Computed values

thermal ALD, film: TiN, starting surface: TiN(100), mixed N/Ti termination, pulse sequence: TiBr<sub>4</sub>, H<sub>2</sub>, NH<sub>3</sub>, doses: 10 Pa for 2 s then 100 Pa for 10 s then 100 Pa for 10 s, with 5 s purges by a mean-field microkinetic model on r2SCAN+rVV10//rev-vdW-DF2 (worse than guessing on published processes) (remark: this model missed its lab check; the model lacks some of a nitride's states, so a lack of growth may be false; no growth of TiN; that may be false, as this functional puts deposition too far uphill) → net N GPC at 100 °C 0.00 atoms/nm², net Ti GPC at 100 °C 0.00 atoms/nm², net N GPC at 200 °C 0.00 atoms/nm², net Ti GPC at 200 °C 0.00 atoms/nm², net N GPC at 300 °C 0.00 atoms/nm², net Ti GPC at 300 °C 0.00 atoms/nm²
thermal ALD of TaN on N-terminated ε-TaN(10-11) from TaCl5, then N2H4, doses: 10 Pa for 2 s then 100 Pa for 10 s, with 5 s purges by a mean-field microkinetic model on r2SCAN+rVV10//rev-vdW-DF2 (worse than guessing on published processes) (remark: this model missed its lab check; the model lacks some of a nitride's states, so a lack of growth may be false; no growth of TaN; that may be false, as this functional puts deposition too far uphill) → net N GPC at 100 °C 0.00 atoms/nm², net Ta GPC at 100 °C 0.00 atoms/nm², net N GPC at 300 °C 0.060 atoms/nm², net Ta GPC at 300 °C 0.039 atoms/nm²